Computed values

crystal  space group  system  functional  remark  result
Sn2S2SeTe  P3m1  +2% biaxial strain in the (0001) plane, other dimensions held  LDA  -  N(E) within ~0.2 eV of EF 0.250 states/eV per atom; strain-induced change in total energy 7.738 meV per atom; mean in-plane normal stress in the tension-positive convention 2.406 GPa
KMnPtF5  Imma  -  r2SCAN  -  largest local magnetic moment (spin contribution) 4.590 Bohr magnetons
InGaS2  P-6m2  -  LDA  doubtful: it includes the strain energy of another functional's geometry  formation energy -0.67 eV per atom
K3NbO8  I-42m  -  WC  -  computed minimum vertical band gap 2.924 eV
Al5P4As  I-4  +1.2% [001] uniaxial strain  r2SCAN  -  V/N 21.0 Å³ per atom
Sc3Y2AlN6  P3m1  -  PBE  -  formation energy -1.53 eV per atom
AlNbC2  P3m1  -  PET-OMat-S (machine-learned potential)  -  V/N 12.2 Å³ per atom
Cd2Sn2S3Se  Cm  at 6 GPa  PBE0  doubtful: the k-points may have missed a band edge, or a crossing of bands  computed band gap 1.00 eV